Calculated properties

Formula, Space group, Functional, Electronic mean free path ℓ at T = 300 K calculated with r²SCAN [nm]
hexagonal CGa3Ta2Zr3, "P63/mcm, No. 193", "phonons alone in r2SCAN, at 300 K", 3.0
orthorhombic AlPtSc, "Pnma, No. 62", "phonons alone in r2SCAN, at 300 K", 6.9
YHf2N2, R-3m, "phonons alone in r2SCAN, at 300 K", 6.0